DFT results

| Formula | System | Functional | Remark | Result |
|---|---|---|---|---|
| InGaZnO4 quenched into the amorphous state at 270 K ps⁻¹ | O atom (bonded to 1 In and 2 Ga at 1.87 to 2.09 Å), quenched sample no. 4, free of defects | r2SCAN | such values missed their lab check; a learned potential made the glass | quadrupole coupling C_Q of ¹⁷O 5.01 MHz; field-gradient asymmetry η 0.59 |
| amorphous oxide with a metal composition of In:Ga:Zn = 5:1:3 | O atom (bonded to 1 In and 2 Zn at 1.87 to 2.15 Å), quenched sample no. 2, free of defects | r2SCAN with semicore states | such values missed their lab check; a learned potential made the glass | quadrupole coupling C_Q of ¹⁷O 2.62 MHz |
| amorphous oxide with a metal composition of In:Ga:Zn = 1:4:1 | O atom (bonded to 3 Ga; 2.95 Å from the defect) at interstitial H (charge -1; as H on metal; nearest metals Ga at 1.6 Å, Ga at 2.5 Å, In at 2.7 Å, Ga at 2.9 Å and Ga at 3.4 Å) | r2SCAN | such values missed their lab check; a learned potential made the glass; usually not the lowest form at this charge | quadrupole coupling C_Q of ¹⁷O 5.67 MHz; field-gradient asymmetry η 0.26 |
| amorphous oxide with a metal composition of In:Ga:Zn = 1:1:2 | O atom (bonded to 2 In and 2 Zn at 1.92 to 2.30 Å), quenched sample no. 6, free of defects | LAK on r2SCAN geometries | such values missed their lab check; a learned potential made the glass | quadrupole coupling C_Q of ¹⁷O -2.01 MHz |
| amorphous oxide with a metal composition of In:Ga:Zn = 4:1:1 | O atom (bonded to 4 In at 2.16 to 2.19 Å), quenched sample no. 1, free of defects | LAK on r2SCAN geometries | such values missed their lab check; a learned potential made the glass | quadrupole coupling C_Q of ¹⁷O -0.76 MHz |
| amorphous oxide with a metal composition of In:Ga:Zn = 3:1:1 | O atom (bonded to 2 In and 1 Ga at 1.83 to 2.12 Å), quenched sample no. 3, free of defects | HSE06 on r2SCAN geometries | such values missed their lab check; a learned potential made the glass | quadrupole coupling C_Q of ¹⁷O 4.75 MHz |
| amorphous In-Ga-Zn oxide (In:Ga:Zn = 2:1:2) | O atom (bonded to 2 In and 1 Ga; to 1 In, 1 Ga and 1 Zn without the defect; 2.48 Å from the defect) at interstitial H (charge -1; as H on metal; nearest metals Zn at 1.6 Å, In at 2.1 Å, Zn at 2.5 Å, Ga at 2.5 Å and Zn at 3.2 Å) | r2SCAN | such values missed their lab check; a learned potential made the glass; usually not the lowest form at this charge; includes a lasting rearrangement of the glass | quadrupole coupling C_Q of ¹⁷O -4.08 MHz; field-gradient asymmetry η 0.73 |
| amorphous In-Ga-Zn oxide (In:Ga:Zn = 1:3:6) | O atom (bonded to 1 In, 1 Ga and 2 Zn; 3.09 Å from the defect) at an O vacancy (charge +2; the missing O was bonded to 1 In and 2 Zn; nearest metals In at 2.3 Å, Zn at 2.6 Å, Zn at 2.9 Å, Zn at 2.9 Å and Zn at 3.1 Å) | HSE06 on r2SCAN geometries | such values missed their lab check; a learned potential made the glass | quadrupole coupling C_Q of ¹⁷O -3.25 MHz |
| amorphous oxide with a metal composition of In:Ga:Zn = 4:2:3 | O atom (of a hydroxyl; neighbours In at 2.11 Å (which has 6 O), Zn at 2.17 Å (5 O), In at 2.27 Å (6 O); H at 1.003 Å; 1.0 Å from the defect) at interstitial H (charge -1; as a hydroxyl; nearest metals In at 2.6 Å, In at 2.8 Å, Zn at 2.8 Å, In at 2.9 Å and Zn at 3.0 Å) | LAK on r2SCAN geometries | such values missed their lab check; a learned potential made the glass; it may ionize in a larger cell; metals trap two of the electrons, and in HSE06 such forms are almost never as stable as charge +1 | quadrupole coupling C_Q of ¹⁷O -4.63 MHz; field-gradient asymmetry η 0.36 |
| amorphous oxide with a metal composition of In:Ga:Zn = 10:1:1 | O atom (bonded to 2 In and 1 Ga; 2.94 Å from the defect) at interstitial H (charge +1; as a hydroxyl; nearest metals Ga at 2.4 Å, In at 2.6 Å, In at 2.9 Å, In at 3.1 Å and In at 3.3 Å) | LAK on r2SCAN geometries | such values missed their lab check; a learned potential made the glass; includes a lasting rearrangement of the glass | quadrupole coupling C_Q of ¹⁷O 4.43 MHz |
| amorphous oxide of Ga and Zn in the atomic ratio 1:5 | O atom (bonded to 1 Ga and 2 Zn; 3.18 Å from the defect) at an O vacancy (charge 0; the missing O was bonded to 1 Ga and 3 Zn; nearest metals Zn at 1.3 Å, Zn at 1.6 Å, Zn at 1.8 Å, Ga at 2.3 Å and Zn at 3.3 Å) | r2SCAN | such values missed their lab check; a learned potential made the glass | quadrupole coupling C_Q of ¹⁷O 5.43 MHz; field-gradient asymmetry η 0.39 |
| amorphous oxide with a metal composition of In:Ga:Zn = 2:1:1 | O atom (bonded to 2 Ga and 1 Zn; 3.07 Å from the defect) at an O vacancy holding one H (charge -1; as H on metal; the missing O was bonded to 2 In and 1 Ga; nearest metals Ga at 1.5 Å, In at 1.7 Å, In at 2.3 Å, Ga at 3.8 Å and In at 3.9 Å) | HSE06 on r2SCAN geometries | such values missed their lab check; a learned potential made the glass; metals trap two of the electrons, and in HSE06 such forms are almost never as stable as charge +1; the sign means little, as η is near 1 | quadrupole coupling C_Q of ¹⁷O -4.97 MHz |